RPBE predicts that the (100) surface of Sc5Se6S2 in P4332 has a ΔE_H (RPBE) of 0.32 eV, an E_ads of OH (RPBE) of 0.15 eV and an energy of adsorption of H minus that of OH using the Hammer–Hansen–Nørskov revised PBE (RPBE) functional of 0.16 eV.